formula  space group  case  functional  result
Ba2Mg17  #166  K_Ba defect, 1 in 4  GGA-PBEsol  near-Fermi-level density of states (DOS, window half-width ≈ 0.4 eV) 0.517 states/eV per atom
Nb3In  #223  substitutional vanadium impurity at the indium site, 25% V  LAK  near-Fermi-level density of states (DOS, window half-width ≈ 0.4 eV) 1.058 states/eV per atom
HfIrSb  #111  -  vdW-DF3-opt2  near-Fermi-level density of states (DOS, window half-width ≈ 0.4 eV) 0.349 states/eV per atom
Ta4AlC3 MAX phase  -  Ru_Ta defect (6-fold site), 12.5% Ru  HSE06 hybrid DFT  near-Fermi-level density of states (DOS, window half-width ≈ 0.4 eV) 0.264 states/eV per atom
Mg8In  I4/mmm  neutral N interstitial, 27-atom cell  HSE06 hybrid DFT  near-Fermi-level density of states (DOS, window half-width ≈ 0.4 eV) 0.352 states/eV per atom
SrAuZnSi2  #119  -  GGA-PBEsol  near-Fermi-level density of states (DOS, window half-width ≈ 0.4 eV) 0.228 states/eV per atom
Si2CGe  #35  -  GGA-PBEsol  near-Fermi-level density of states (DOS, window half-width ≈ 0.4 eV) 0.084 states/eV per atom
hP12-WB2  P63/mmc  Bi substituting for W, 1 in 16  vdW-DF3-opt2  near-Fermi-level density of states (DOS, window half-width ≈ 0.4 eV) 0.285 states/eV per atom
W2V2S7Se  #156  -  MS-PBEl  near-Fermi-level density of states (DOS, window half-width ≈ 0.4 eV) 0.147 states/eV per atom; electron spin polarization in an energy window around E_F -38.14 %; maximum spin magnetic moment on a single atom 1.036 μB
Nb3WMn8  #156  Cu_Mn defect (site 2 of 4), 1 in 24  WC  near-Fermi-level density of states (DOS, window half-width ≈ 0.4 eV) 1.335 states/eV per atom
Hf4Ti4Ni3Pd  Pm  -  GGA-PBEsol  near-Fermi-level density of states (DOS, window half-width ≈ 0.4 eV) 1.012 states/eV per atom; E_mix (ref. HfTiNi and HfTiPd, both Pnma) 3.131 meV/atom
CaTiIr2Ge  #119  V_Ir^× defect, 25-atom cell  MS0  near-Fermi-level density of states (DOS, window half-width ≈ 0.4 eV) 0.666 states/eV per atom
TaS2  #166  Bi_S defect (site 1 of 2), 1 in 16  mBEEF  near-Fermi-level density of states (DOS, window half-width ≈ 0.4 eV) 0.467 states/eV per atom
Ca2HfPt4Ga3  #115  V_Pt^× defect (site 1 of 3), 30-atom cell  GGA-PBEsol  near-Fermi-level density of states (DOS, window half-width ≈ 0.4 eV) 0.539 states/eV per atom
HfZr2TaSe8  #12  V_Se^× defect (site 1 of 4), 24-atom cell  r2SCAN+D3(BJ)  near-Fermi-level density of states (DOS, window half-width ≈ 0.4 eV) 0.308 states/eV per atom
LaZn2GaGe  Cmme  Sb substituting for Ge, 1 in 6  r2SCAN meta-GGA  near-Fermi-level density of states (DOS, window half-width ≈ 0.4 eV) 0.266 states/eV per atom